Formula; System; Functional; Remark; Result
Li-atom interstitial in amorphous SiCN:H film material with hydrogen concentration of 39 at.%; charge state 0, averaged over cells; PBEsol on r2SCAN geometries; "not checked against measurements; the glass is a bond-switching model; charge or spin leaves the guest in some cells"; activation barrier for moving 10 Å from the ground-state site 1.23 eV
otherwise clean Si(001)-2×1 with one P atom substituted at the nearest equivalent top-layer site that is not bonded to the site; "reaction SiH3* → SiH2* + H* (decomposition of an adsorbed fragment; the group's H moves to a surface Si atom that is three or more bonds from its site, and its Si atom bonds to a surface Si atom that is two bonds from its site) at the two atoms of one dimer (Si-SiH3 and Si-H), cell cross-section 2.36 nm² parallel to the surface"; r2SCAN+rVV10; a bare dimer is flat rather than buckled in some state; "product-state bond length of the newly formed H–Si bond 1.49 Å; d(Si-Si) of the new bond, product 2.41 Å"
isolated slab with 7 metal-atom layers built from bulk ferroelectric Pca21 ZrO₂ in the (101) orientation; bare slab, polar direction along c; HSE06 on r2SCAN+rVV10 geometries; not checked against measurements; energy of the uncleaved crystal above the bulk monoclinic phase (space group P21/c) 62.7 meV per cation
gas-phase EI fragmentation pathway Hf(OH)₂ + e⁻ → [Hf(OH)]⁺ + OH + 2e⁻; -; CCSD(T)//ωB97X-D3(BJ); not checked against measurements; thermochemical onset at 0 K 12.17 eV